First-principles data

crystal, symmetry, system, method, remark, result
F6HgNaRb, P312, "neutral interstitial F, 27-atom cell", HSE06, "doubtful: the average over energy may be far from the value at the Fermi level itself, and can even change the other way", D(E) averaged from about 0.4 eV below to about 0.4 eV above E_F 0.287 states/eV per atom
C2NSi3W6, P2, -, PBEsol, -, D(E) averaged from about 0.4 eV below to about 0.4 eV above E_F 0.467 states/eV per atom; G_H 97.59 GPa; E_Hill 261.3 GPa; max. Γ phonon freq. (computed cell) 673.1 cm-1; energy relative to the composition-weighted average of W2SiN and W2SiC in their Pmm2 forms -11.36 meV/atom; Poisson's ratio from the Hill-averaged bulk and shear moduli 0.339
inverse Heusler CoGaMn2, F-43m, "Ag at the Mn position (next to 4 Co and 4 Mn), 1 in 16", PBEsol, doubtful, D(E) averaged from about 0.4 eV below to about 0.4 eV above E_F 0.641 states/eV per atom; spin polarization ratio near the Fermi energy 34.56 %; total magnetic moment per cell 10.61 μ_B; largest local magnetic moment (spin contribution) 2.688 μ_B
NiAs-type NiPo (10-10), -, 3.6 Å film, r2SCAN, -, average nearest-neighbor distance 2.685 Å; separation of the film's two opposite outermost atomic planes 2.108 Å; minimum interatomic distance 2.677 Å
GaIn5Se6, P3m1, "Al at the In position (site 2 of 5), 1 in 20", r2SCAN+rVV10, -, calculated maximum gap around the Fermi energy 0.794 eV; calculated energy separation between the highest filled and lowest empty states 0.794 eV
CaLaIr, Pnma, "neutral La vacancy, 24-atom cell, from the pure elements", PBEsol, -, energy of formation 2.52 eV
GaO8V3, Cm, "Ti at the vanadium position (site 1 of 3), 16.7% Ti", MS-B86bl, -, calculated maximum gap around the Fermi energy 1.095 eV
AlAsGa6P6, R3m, "Hg at the Ga position (site 3 of 6), 1 in 18", PBEsol+D3, doubtful: it includes the strain energy of another functional's geometry, substitution energy E_sub 1.52 eV
TiWGe4, F222, -, PBEsol, -, D(E) averaged from about 0.2 eV below to about 0.2 eV above E_F 0.459 states/eV per atom
YPtGa4, P21/m, "neutral Y-on-Ga antisite (5-fold site), 24-atom cell", r2SCAN, -, average nearest-neighbor outward relaxation at the defect site 0.135 Å; maximum host-atom displacement 0.318 Å
AlO3Si (10-10), P-31m, 12.3 Å film, PBEsol, -, specific surface energy 1.47 J m-2
Cu4Pt7 (010), P-1, 13.8 Å film, HSE06, -, work function Φ 5.10 eV
ordered Zn0.5Cd0.5SbTe2Cl, C2/m, -, HISS, -, directional harmonic mean hole mass ⟨1/m_h*⟩⁻¹ 0.322 m0
PtVMoSe6, -, "neutral Mo-on-Se antisite (next to 2 Mo and 1 Pt) in a sheet, 27-atom cell, from the pure elements", optB86b-vdW, doubtful: it includes the strain energy of another functional's geometry, energy of formation 3.59 eV
Cr4Mo3V2, P-3m1, -, r2SCAN+rVV10, -, D(E) averaged from about 0.2 eV below to about 0.2 eV above E_F 0.505 states/eV per atom
Mg5PtRh4, P4/mmm, -, HSE12, -, D(E) averaged from about 0.4 eV below to about 0.4 eV above E_F 0.294 states/eV per atom